Crystal, Symmetry, System, Method, Remark, Result, measured
hexagonal lanthanum oxysulfide, -, "(112̄0) surface, 8.1 Å thick layer", PBE, -, calculated band gap 2.54 eV, -
indium antimonide, -, "(110) surface, 14.1 Å thick layer", PBE, -, ionization potential 4.52 eV, "ionisation energy = 4.77 eV (single crystal, (110) face, 300 K, p-type, 5e14 cm-3, photoelectric emission)"
half-Heusler TaFeSb, F-43m, "(110) surface, 8.3 Å film", r2SCAN, -, specific surface energy 2.21 J/m2, -
double perovskite Ba₂LiO₆Os, -, "antimony on the osmium site, substituted fraction x = 1/4", LDA, doubtful, DOS near E_F (about ±0.4 eV) 0.187 states/eV per atom, -
LaLuO₆Y₂, "P3m1, no. 156", "magnesium on the lutetium site, substituted fraction x = 1/4", vdW-DF, doubtful, total spin moment m_s of the cell 0.000 Bohr magnetons; maximum local spin moment 0.000 Bohr magnetons, -
ordered Ge₀.₈₇₅Si₀.₁₂₅, "P3m1, no. 156", "neutral missing germanium atom (site 2 of 7), 32-site supercell", HSE06, "doubtful: the moment doesn't fit the electron count, so bands are partly filled on this k-mesh", calculated energy gap between occupied and unoccupied states 0.000 eV; total spin moment m_s of the cell 1 Bohr magnetons; maximum local spin moment 0.159 Bohr magnetons, -
AlGaInP₃, "Cm, no. 8", -, WC, -, hole conductivity effective mass (directional harmonic mean) 0.240 m_0, -
InO₈Sc₃Zn₂, "Cm, no. 8", "neutral missing scandium atom (site 1 of 3), 28-site supercell", PBEsol, -, average outward movement of the atoms coordinating the defect site 0.238 Å; maximum atomic displacement in the host lattice 0.679 Å, -